Ti3PtSi4 (No. 6), neutral vacancy on the titanium sublattice (site 2 of 3), 32-atom cell, from the pure elements / GGA-PBEsol / formation energy: 1.91 eV
Mg3Pt12Au (No. 123) / WC / density of states within about 0.4 eV of the Fermi level: 0.814 states/eV per atom
Sn3Ge4Se2Te5 (No. 8) / mBEEF (remark: doubtful: it includes the strain energy of another functional's geometry) / formation energy: -0.11 eV per atom
LaNiGe2 (No. 63) / PBEsol+DMFT / largest lasting moment of a d shell in the paramagnet: 0.058 μB / largest instantaneous moment of a d shell: 0.992 μB / mass enhancement of the quasiparticles: 1.119